First-principles data

r²SCAN predicts that Ba₅GaRh₂O₁₁ (Pnma, orthorhombic) has an electron DOS effective mass of 8.8 m_0, a CB effective density of states at 300 K of 6.5e+20 cm^-3, a gap to the next-higher conduction band in the same spin channel of 0.00 eV, an energy offset to the CBM of the other spin channel of 2.07 eV, an effective mass of holes of 8.1 m_0 and a hole density-of-states effective mass of 5.0 m_0.
r²SCAN predicts that Al₂VS₄ (C2/m, monoclinic) has a slope of Eg versus pressure of -24.9 meV/GPa, a calculated band gap volume deformation potential of 2.04 eV, a calculated derivative of the smallest direct gap with respect to ln V of 0.13 eV, a volume scaling exponent of the magnetic moment of 0.31 and a modulus of hydrostatic compression of 81.8 GPa.
r2SCAN+rVV10 predicts that C₁₇H₁₂BrFN₂O₂ (P-1, triclinic) has a nearest-neighbour C–Br distance of 1.90 Å.
r²SCAN predicts that Ca₂InRuO₆ (C2/m, monoclinic) has an avg. Bader charge (Ca) of 1.61 e, an avg. Bader charge (In) of 1.98 e, an avg. Bader charge (Ru) of 2.15 e and an avg. Bader charge (O) of -1.23 e.
r²SCAN predicts that Sr3Au4Sn7 (C2/m) (remark: metallic, and in good metals electrons carry most of the heat) has a B/G of 2.78, a longitudinal sound velocity vL of 3.21 km/s, a speed of sound (transverse waves) of 1.58 km/s, a mean sound velocity vm of 1.78 km/s, a Debye temperature TD of 179 K and a minimum phonon thermal conductivity of 0.41 W m⁻¹ K⁻¹.
r²SCAN gives BaAu4Sn4 (C2/m) an unscreened plasma frequency of 4.27 eV, a √⟨v_F²⟩ of 6.33 ×10⁵ m/s, an interconnect figure of merit ρλ of 18.6 ×10⁻¹⁶ Ω m², a lowest plasma frequency ωp of 3.31 eV, a ħω_p (max) of 5.01 eV and a product of resistivity and electron mean free path along the most favourable axis of 13.3 ×10⁻¹⁶ Ω m².
r2SCAN+rVV10 predicts that KIn₂I₃ (I4/mmm, tetragonal) has a K 3p PDOS per atom integrated over occupied states of 6.0, a VBM-referenced center of mass of the occupied K 3p partial DOS of -14.10 eV, an In 5s PDOS per atom integrated over occupied states of 1.9, a VBM-referenced center of mass of the occupied In 5s partial DOS of -3.29 eV, an In 5p PDOS per atom integrated over occupied states of 1.0 and an I 5p PDOS per atom integrated over occupied states of 5.4.
r2SCAN+rVV10 shifted to the HSE06 gap predicts that SrMg₅Sb₄ (P-3m1, trigonal) has a calculated E_onset − Eg of 1.13 eV, a photon energy at which the direct absorption coefficient reaches 10 μm⁻¹ of 2.45 eV, a linear absorption coefficient (direct transitions, 589 nm) of 3.8 per μm and an ideal solar cell efficiency for a 0.5 μm thick absorber with direct absorption only of 7.7 %.
r²SCAN predicts that MgMoFe4 (F-43m) has a calculated band gap of 0.00 eV.
r²SCAN gives dibismuth trimolybdenum dodecaoxide (C2/c, monoclinic) a Bi 6s PDOS per atom integrated over occupied states of 1.8, a VBM-referenced center of mass of the occupied Bi 6s partial DOS of -7.96 eV, a Bi 6p PDOS per atom integrated over occupied states of 1.1, a VBM-referenced center of mass of the occupied Bi 6p partial DOS of -4.24 eV, a Mo 4d PDOS per atom integrated over occupied states of 3.4 and a VBM-referenced center of mass of the occupied Mo 4d partial DOS of -4.34 eV.
r2SCAN+rVV10 predicts that ordered SnTe₀.₅Se₁.₅ (Pmn2₁, orthorhombic) has a V/N of 27.8 Å³/atom.
HSE06 predicts that Ba₃Ce₂PaP₆ (C2/m, monoclinic) has a largest absolute integrated magnetization in any Ce atomic sphere of 0.81 μ_B.
r2SCAN+U gives BaLaCrTiO6 (F-43m) an electric field gradient Vzz at Ba of -0.016 ×10²¹ V/m², a Ba-site field-gradient asymmetry parameter of 0.00, a magnitude of CQ(Ba) of 0.093 MHz, a highest Ba NQR frequency of 0.046 MHz, an electric field gradient Vzz at La of -0.015 ×10²¹ V/m² and a La-site field-gradient asymmetry parameter of 0.00.
r2SCAN+U+rVV10 gives KCuSbI₆ (C2, monoclinic) a ρλ along the worst axis of 93.8 ×10⁻¹⁶ Ω m².
r2SCAN+U+rVV10 gives Cs₂CdCrBr₆ (I4/mmm, tetragonal) a formation energy relative to the convex hull of 23 meV per atom and a density of 4.71 g/cm3.
r2SCAN+rVV10 gives BaAl₂Te₄ (I4/m, tetragonal) an electric field gradient Vzz at Ba of 14.0 ×10²¹ V/m², a Ba-site field-gradient asymmetry parameter of 0.00, a magnitude of CQ(Ba) of 79.6 MHz, a highest Ba NQR frequency of 39.8 MHz, an electric field gradient Vzz at Al of 0.017 ×10²¹ V/m² and an Al-site field-gradient asymmetry parameter of 0.00.
r2SCAN+rVV10 predicts that RbK₂PuI₆ (R3, rhombohedral) has a nearest-neighbour Pu–I distance of 3.11 Å, a nearest-neighbour K–I distance of 3.43 Å and a nearest-neighbour Rb–I distance of 3.52 Å.
r2SCAN+U gives BaTi₆O₁₂ (P-1, triclinic) an average Bader volume of Ba of 26.3 Å³, an average Bader volume of Ti of 7.2 Å³ and an average Bader volume of O of 13.4 Å³.
r²SCAN predicts that Hf₆CoGa₂ (P-62m, hexagonal) has an average spin moment per Co atom including induced moments of 0.36 μ_B.
r²SCAN predicts that ordered Hf₀.₉₃₇₅Zr₀.₀₆₂₅ (P-6m2, hexagonal) has an avg. Bader charge (Hf) of -0.03 e and an avg. Bader charge (Zr) of 0.50 e.
r²SCAN gives Ru2GaAl (P4/mmm) an unscreened plasma frequency of 7.29 eV, a √⟨v_F²⟩ of 5.78 ×10⁵ m/s, an interconnect figure of merit ρλ of 6.13 ×10⁻¹⁶ Ω m², a lowest plasma frequency ωp of 7.06 eV, a ħω_p (max) of 7.40 eV and a product of resistivity and electron mean free path along the most favourable axis of 5.97 ×10⁻¹⁶ Ω m².
r²SCAN predicts that CaAg₄Al₆ (P-6m2, hexagonal) has an Ag 4d PDOS per atom integrated over occupied states of 9.7, a centre of gravity of the occupied Ag 4d states with respect to the Fermi energy of -6.18 eV, an Al 3p PDOS per atom integrated over occupied states of 2.4 and a centre of gravity of the occupied Al 3p states with respect to the Fermi energy of -3.73 eV.
r2SCAN+rVV10 shifted to the HSE06 gap predicts that C16H13NO3S (P-1) has a refractive index for 589 nm light polarised at an angle of 30° to the a-axis of 1.61, a n(589 nm) at 24° from c of 1.91 and a real part of the refractive index at 589 nm with the electric field 20° off the b axis of 2.10.
r²SCAN predicts that Y2PdAg3 (Pmm2) has an ε″ (interband, 0.5 eV) of 56, an ε″ (interband, 0.75 eV) of 46, an ε″ (interband, 1 eV) of 38, an ε″ (interband, 1.25 eV) of 24, an ε″ (interband, 1.5 eV) of 20 and an ε″ (interband, 2 eV) of 9.0.